| Crystal | System | Functional | Remark | Result |
|---|---|---|---|---|
| Ge₀.₈₇₅Sn₀.₁₂₅ (001) 2x1, clean, fully strained to Ge, in-plane strain −1.9% | reaction GeH4(g) → GeH3* + H* (dissociative adsorption) at the two atoms of one dimer (bare Ge and bare Ge), cell cross-section 2.56 nm² parallel to the surface | r2SCAN+rVV10 | not checked against measurements; one random arrangement of the alloy | E_ads of the unreacted molecule (negative = bound) -0.39 eV; reaction energy relative to the separated reactants -1.65 eV |
| polar orthorhombic (Pca21) Hf₀.₅Zr₀.₅O₂ with Ca on 3.12% of the cation sites and compensating vacancies on 1.56% of the O sites | (111)-oriented film at -1% epitaxial strain, biaxial, one Zr₁₆Hf₁₅CaO₆₃ special quasirandom structure, uniform switching in which polar layers become spacers and vice versa | HSE06 on r2SCAN+rVV10 geometries | - | calculated band gap Eg (at the transition state) 5.40 eV |
| w-AlN(0001) parallel-plate capacitor (MoSi₂(110) plates, shorted, V = 0) | 8 cation planes thick, tetragonal MoSi2 strained to fit the film, abrupt single-domain model, planes counted from the interface that the polarization points away from | r2SCAN+rVV10 | not checked against measurements; an electrode reconstructed | cation–anion polar displacement along the film normal in cation plane 1 0.57 Å; cation–anion polar displacement along the film normal in cation plane 2 0.59 Å; cation–anion polar displacement along the film normal in cation plane 3 0.59 Å; cation–anion polar displacement along the film normal in cation plane 4 0.59 Å; cation–anion polar displacement along the film normal in cation plane 5 0.59 Å; cation–anion polar displacement along the film normal in cation plane 6 0.59 Å |
| the reaction CH3N(CH2)NH2* → CH3N(CH)NH2* + H* on Ni(111) | - | harmonic transition-state theory on RPBE//rev-vdW-DF2 | - | log10(kf/s⁻¹) at 200 °C 6.9; log10(kf/s⁻¹) at 300 °C 8.0; log10(kf/s⁻¹) at 400 °C 8.7; log₁₀(k_−1/s⁻¹), reverse step, per site with θ = 1 for each reacting adsorbate, T = 300 °C 4.2 |